DFT results

crystal	symmetry	case	functional	remark	result
InGa6P4Sb3	Cm	+1% uniaxial strain along [010]	SevenNet-l3i5 (machine-learned potential)	-	ΔE vs. the undeformed cell 0.582 meV/atom; uniaxial normal stress (compression negative) 0.747 GPa
ordered Cd0.25Zn0.75O	#166	-1% biaxial strain in the (0001) plane	SevenNet-0+D3(BJ) (machine-learned potential)	-	ΔE vs. the undeformed cell 1.733 meV/atom; average in-plane stress (tensile positive) -2.582 GPa
InGa2	#139	+1% uniaxial strain along [100]	HSEsol	doubtful: differences from other cells or methods may come from unequal k-meshes, smearings or other settings	ΔE vs. the undeformed cell 0.473 meV/atom; uniaxial normal stress (compression negative) -0.110 GPa
ZrSeS	#115	-0.5% uniaxial strain along [100]	PET-MAD-S 1.6 (machine-learned potential)	-	ΔE vs. the undeformed cell 0.143 meV/atom; uniaxial normal stress (compression negative) -0.364 GPa
Zr2SnTiTe8	#12	+3% biaxial strain in the (001) plane	r2SCAN+D3(BJ)	doubtful	ΔE vs. the undeformed cell 11.09 meV/atom
Cu4Cd2SnSiS2Se6	#8	+1% uniaxial strain along [001]	PBEsol	-	ΔE vs. the undeformed cell 0.407 meV/atom; uniaxial normal stress (compression negative) 0.641 GPa
Ba3Cu6SiGe2	C2/m	+2.25% biaxial strain in the (001) plane	SevenNet-0 (machine-learned potential)	-	ΔE vs. the undeformed cell 8.005 meV/atom; average in-plane stress (tensile positive) 2.492 GPa
T′-La2CuO4	-	-0.8% biaxial strain in the (100) plane	MACE-MPA-0 (machine-learned potential)	-	ΔE vs. the undeformed cell 1.079 meV/atom; average in-plane stress (tensile positive) -1.480 GPa
SrZrO3	#62	+3% biaxial strain in the (100) plane, other dimensions held	rigid-ion Morse (force field)	-	ΔE vs. the undeformed cell 26.00 meV/atom; average in-plane stress (tensile positive) 9.179 GPa
Hg4ZnSe4Te	Imm2	+1% biaxial strain in the (001) plane	PBEsol	-	ΔE vs. the undeformed cell 0.742 meV/atom; average in-plane stress (tensile positive) 0.429 GPa
hexagonal InGaO3	#194	+1.12% shear strain between [11-20] and [0001]	PBEsol	-	ΔE vs. the undeformed cell 0.421 meV/atom; shear stress τ 1.034 GPa
ZrAl3-type MnPd3	-	-3% biaxial strain in the (001) plane	SevenNet-0 (machine-learned potential)	-	ΔE vs. the undeformed cell 9.099 meV/atom; average in-plane stress (tensile positive) -3.512 GPa
In6N4PAs	P3m1	+2% biaxial strain in the (0001) plane	r2SCAN	doubtful	ΔE vs. the undeformed cell 7.129 meV/atom
HfZr3NbN5	Imm2	+6.75% shear strain between [001] and [010]	PET-OMat-S (machine-learned potential)	-	ΔE vs. the undeformed cell 14.49 meV/atom; shear stress τ 6.139 GPa
Nb5Mn4Ru	#123	+1% biaxial strain in the (001) plane	PET-OMat-S (machine-learned potential)	-	ΔE vs. the undeformed cell 3.329 meV/atom; average in-plane stress (tensile positive) 3.580 GPa
In4PbGe3Te4	#6	+2.25% biaxial strain in the (001) plane	PET-OMat-S+D3(BJ) (machine-learned potential)	-	ΔE vs. the undeformed cell 7.150 meV/atom; average in-plane stress (tensile positive) 1.491 GPa
α-GeTe	R3m	+1.5% shear strain between [1-100] and [11-20]	MACE-MPA-0 (machine-learned potential)	-	ΔE vs. the undeformed cell 0.525 meV/atom; shear stress τ 0.393 GPa
CsB3S5	#1	-3% uniaxial strain along [100]	PBEsol	-	ΔE vs. the undeformed cell 3.422 meV/atom; uniaxial normal stress (compression negative) -1.555 GPa
ZnAl2SnN4	#6	+2% biaxial strain in the (001) plane, other dimensions held	r2SCAN	-	ΔE vs. the undeformed cell 12.12 meV/atom; average in-plane stress (tensile positive) 8.071 GPa
Sr3Zn4Si2	#12	+0.75% biaxial strain in the (001) plane	SevenNet-0 (machine-learned potential)	-	ΔE vs. the undeformed cell 0.547 meV/atom; average in-plane stress (tensile positive) 0.464 GPa
wurtzite AlN	P63mc	+2.25% shear strain between [11-20] and [1-100]	MEAM (force field)	-	ΔE vs. the undeformed cell 1.004 meV/atom; shear stress τ 1.272 GPa
Ge3Si3C2	Pmm2	-3.6% uniaxial strain along [001]	GFN1-xTB (tight binding)	-	ΔE vs. the undeformed cell 7.861 meV/atom; uniaxial normal stress (compression negative) -4.123 GPa
TaAs	I41md	+1% uniaxial strain along [100]	r2SCAN	-	ΔE vs. the undeformed cell 0.957 meV/atom; uniaxial normal stress (compression negative) 1.649 GPa
ordered MoTe1.75Se0.25	#8	-2.4% biaxial strain in the (100) plane	rev-vdW-DF2	-	ΔE vs. the undeformed cell 14.96 meV/atom; average in-plane stress (tensile positive) -4.101 GPa